Calculated properties

Mg8La (I4/mmm) by r2SCAN -> wavelength (dip in reflectance) 420 nm, reflectance (dip in reflectance) 68 %